MgIn2Ga9 (P4/mmm) by DFT-r2SCAN -> electric field gradient Vzz at Mg 0.31 ×10²¹ V/m², η of the EFG at Mg 0.00, size of the Mg NMR quadrupolar coupling CQ 1.49 MHz, highest NQR transition frequency for Mg 0.446 MHz, electric field gradient Vzz at In 3.43 ×10²¹ V/m², η of the EFG at In 0.00
Y4Pt2Zn (#166) by DFT-r2SCAN -> electric field gradient Vzz at Zn 0.06 ×10²¹ V/m², η of the EFG at Zn 0.00, size of the Zn NMR quadrupolar coupling CQ 0.167 MHz, highest NQR transition frequency for Zn 0.050 MHz